NaKNiF4 (I4mm) (-2.4% biaxial strain in the (001) plane) was studied in PBE+U, where its largest spin moment on one atom equals 1.844 μB. Within DFT-PBE, In₄NAs₃ (Pmm2, No. 25) (+2% biaxial strain in the (010) plane, other dimensions held) (remark: doubtful: the average over energy may be far from the value at the Fermi level itself, and can even change the other way) is found to have a density of states within about 0.2 eV of the Fermi level of 0.044 states/eV per atom. TmCr₄C (P6/mmm, No. 191) was studied in DFT-PBE, where its volume equals 13 Å³ per atom. A nanosheet of As₄Se₄BrClI₂ (+1.5% uniaxial strain along a shortest lattice vector) was studied in DFT-PBEsol, where its ionization energy equals 5.4 eV.